HSE06 predicts that a neutral missing P atom (3-fold site) in tetragonal Ni3Ca2P4 in P-4m2, #115 (36-atom cell, from the pure elements) (remark: doubtful: it includes the strain energy of another functional's geometry) has a defect formation energy of 1.77 eV.
r²SCAN predicts that a (010)-oriented monoclinic TlCs2As surface in P21/m, #11 (5.0 Å film) has an electron affinity of 0.85 eV.
PBEsol predicts that SrCaAg in C2/m has a volume of 33.6 Å³ per atom.
mTASK predicts that rhombohedral Au3O2 in R-3m, #166 has a density of states within about 0.4 eV of the Fermi level of 0.384 states/eV per atom.